{"formula": "amorphous Al2O3 with 7.2 OH per nm²", "case": "reaction O-[C4H12NSi]* + Mo(NMe2)4 → O-Mo(NMe2)3* + [C4H12NSi]NMe2 (Mo(NMe2)4 = tetrakis(dimethylamido)molybdenum) at a full inhibitor layer of bis(dimethylamino)dimethylsilane (bound by SiMe2(NMe2)2 + H* → SiC4H12N* + C2H7N; 1.8 per nm²), less one molecule per cell,, 1.11 nm² cell, gas at 10 Pa", "xc": "transition-state theory on rev-vdW-DF2//r2SCAN+rVV10", "remark": "not checked against measurements; from a constrained structure, not a true saddle; its electronic state is in doubt; one patch of a glass that a learned potential made; the slab has a lower form; the true top may be higher; with estimated vibrations", "log10 of net reaction events per site per second at 150 °C, disregarding competing reactions": -24.7, "log10 of net reaction events per site per second at 250 °C, disregarding competing reactions": -21.0, "log10 of net reaction events per site per second at 350 °C, disregarding competing reactions": -18.5}